According to PBE, CoTa (Pmma, #51) has an enthalpy of formation of -0.15 eV per atom.